DFT results

| compound | symmetry | method | elastic constant C33 [GPa] | elastic constant C44 [GPa] |
|---|---|---|---|---|
| trigonal ordered InTe0.25Se0.25S0.5 | P3m1 | PBE+D3(BJ) | 39.88 | 10.63 |
| rhombohedral tungsten ditelluride | R3m | rVV10 | 45.66 | 14.37 |